First-principles data

PBEsol on r2SCAN+rVV10 geometries predicts that the 180° domain wall on the (10-10) plane in wurtzite Al0.574Zn0.213Hf0.213N (IDB* zigzag inversion boundary, a single random decoration of 216 lattice sites) (remark: not checked against measurements) has a wall energy of 186 mJ/m² and a mean barrier for the wall to move one step, held flat of 257 mJ/m².

rev-vdW-DF2 predicts that the reaction MoF* → Mo* + F* on Mo(110) precovered with 8.9 C per nm² (1.12 nm² cell) (remark: this method missed its lab check on clean surfaces' barriers; the layer has a lower arrangement that the search missed; the barrier may be too high, as the path starts above the reactants' lowest state; the surface itself rearranges; the layer rearranges into a higher form than its reference, and a lower one may exist; may include a further rebuilding of the surface; the barrier may be too low, as DFT didn't follow the whole path) has an energy of the transition state less that on the clean surface, both relative to the gas of -1.07 eV.